First-principles data

Task: estimate the r2SCAN meta-GGA result for the (010) surface of RhTiCoSe₄ [Cm, monoclinic] (7.0 Å thin film).
Answer: E_surf 0.7 J/m²